MnLiF3 (R3c) by HSE06 => spin-alignment-induced bandgap narrowing in HSE06 0.84 eV, HSE06 energy gap of the FM spin configuration 4.81 eV
CrYN2 (R-3m) by HSE06 => spin-alignment-induced bandgap narrowing in HSE06 1.73 eV, HSE06 energy gap of the FM spin configuration 0.47 eV
MnBr2 (P-3m1) by HSE06 => spin-alignment-induced bandgap narrowing in HSE06 0.42 eV, HSE06 energy gap of the FM spin configuration 3.94 eV
CrMgRb2F6 (Cmmm) by HSE06 => spin-alignment-induced bandgap narrowing in HSE06 0.63 eV, HSE06 energy gap of the FM spin configuration 3.63 eV
Ta2ScFeO8 (P2/m) by HSE06 => spin-alignment-induced bandgap narrowing in HSE06 0.10 eV, HSE06 energy gap of the FM spin configuration 3.33 eV
AuFeRb2F6 (Fm-3m) by HSE06 => spin-alignment-induced bandgap narrowing in HSE06 0.16 eV, HSE06 energy gap of the FM spin configuration 2.77 eV
ScMnBa2O5 (Pmc2_1) by HSE06 => spin-alignment-induced bandgap narrowing in HSE06 1.22 eV, HSE06 energy gap of the FM spin configuration 1.92 eV
FeF3 (P6_3/mcm) by HSE06 => spin-alignment-induced bandgap narrowing in HSE06 0.03 eV, HSE06 energy gap of the FM spin configuration 4.54 eV